Computed values

According to vdW-DF2, HNMe2 adsorbed on bare W(110) (molecular adsorption, coverage 0.88 nm⁻²) (remark: the same calculation in r2SCAN+rVV10 missed its lab check) has an adsorption energy (negative if bound) of -1.04 eV.
According to r²SCAN+rVV10, acetic acid adsorbed on Ru(0001), with a full layer of H in fcc hollows (molecular adsorption, coverage 0.99 nm⁻²) (remark: not checked against measurements) has an adsorption energy (negative if bound) of -0.38 eV.
According to r²SCAN+rVV10, HfCp(NMe2)3 adsorbed on bare Si(100), with buckled dimers (p(2×2)) (molecular adsorption, coverage 0.85 nm⁻²) (remark: this method missed its lab check; partly dissociated, with a bond stretched by over 18%) has an adsorption energy (negative if bound) of -3.26 eV.
At the r²SCAN+rVV10 level, SiMe3(NEt2) adsorbed on amorphous HfO2 with 6.7 OH per nm² (coverage 0.84 per nm², intact) (remark: not checked against measurements; one small patch, and a learned potential made the glass) shows an adsorption energy (negative if bound) of -1.11 eV.
At the HSE06-D3//r²SCAN+rVV10 level, Zr(NMe2)4 adsorbed on β-Si3N4(0001) with 6.0 NH2 and 6.0 NH per nm² (molecular adsorption, coverage 0.67 nm⁻²) (remark: not checked against measurements) shows an adsorption energy (negative if bound) of -0.98 eV.
According to rev-vdW-DF2//r²SCAN+rVV10, ZrCl4 adsorbate on non-crystalline SiO2 with an areal density of 4.1 Si-CH3 groups per nm² (molecular adsorption, coverage 0.69 nm⁻²) (remark: not checked against measurements; one small patch, and a learned potential made the glass; at best metastable, as a reacted form is lower in r2SCAN+rVV10) has an adsorption energy (negative if bound) of -0.79 eV.
At the optB88-vdW//rev-vdW-DF2 level, Al(CH3CH(CH2)CH3)3 adsorbed on Al/Ni-terminated NiAl(110) precovered with 7.3 CO per nm² (1.64 nm² cell) (remark: the same calculation in rev-vdW-DF2 missed its lab check on clean surfaces; it may split as it lands) shows an adsorption energy E_ads (negative = bound) of -1.02 eV.
According to RPBE-D3//r²SCAN+rVV10, SiMe3(NHSiMe3) adsorbed on fluorinated monoclinic ZrO2(-111), with 18.0 F per nm² (molecular adsorption, coverage 0.75 nm⁻²) (remark: not checked against measurements; the surface is metastable, as it has a lower form; a bond of the surface opens) has an adsorption energy (negative if bound) of -1.04 eV.
According to RPBE-D3//r²SCAN+rVV10, SiH(NMe2)3 adsorbed on hydroxylated α-Al2O3(0001), with 15.3 bridging OH per nm² (coverage 0.73 per nm², intact) (remark: not checked against measurements) has an adsorption energy (negative if bound) of -0.90 eV.
At the RPBE//rev-vdW-DF2 level, CH3NH2 on Ni(111) (remark: the same calculation in rev-vdW-DF2 missed its lab check) shows an adsorption energy E_ads (negative = bound) of -0.46 eV and a formation energy w.r.t. CH4(g) + NH3(g) + H2(g) of 0.70 eV.
According to optB88-vdW//rev-vdW-DF2, WOF3/t-WSi2(112) (Si-terminated) (remark: the same calculation in rev-vdW-DF2 missed its lab check; some starts fell apart, so it may be short-lived) has an adsorption energy E_ads (negative = bound) of -3.38 eV and an E_f (vs. W(s), HF(g), H2O(g), H2(g)) of -3.69 eV.
According to ωB97M-V//r²SCAN+rVV10, pyridine adsorbed on bare rutile TiO2(110) (coverage 0.87 per nm², intact) (remark: depends on the slab's thickness) has an adsorption energy (negative if bound) of -1.57 eV.